Computed values

[r2SCAN] ZnSbS (Pmn21): D(E) averaged from about 0.2 eV below to about 0.2 eV above EF = 0.102 states/eV per atom, directionally averaged bare plasma frequency = 3.748 eV, directionally averaged resistivity–mean free path product = 41.00 10⁻¹⁶ Ω m²
[r2SCAN] Ti2ZnGe3 (titanium zinc germanide) (Amm2, #38), +1% biaxial strain in the (100) plane: D(E) averaged from about 0.2 eV below to about 0.2 eV above EF = 0.474 states/eV per atom, energy difference ΔE with respect to the unstrained lattice = 1.974 meV atom⁻¹, half-trace of the in-plane stress tensor (compression negative) = 1.934 GPa
[r2SCAN] Zr2CuZn6 (P6/mmm), on the lattice of Zr2AgZn6: D(E) averaged from about 0.2 eV below to about 0.2 eV above EF = 0.585 states/eV per atom
[PBEsol] AlNiF6 (aluminum nickel fluoride) (R-3, #148) (remark: doubtful: two programs disagree under PBEsol): D(E) averaged from about 0.2 eV below to about 0.2 eV above EF = 0.810 states/eV per atom, near-EF spin polarization = -86.02 %, highest spin magnetic moment among all atomic sites = 2.099 μ_B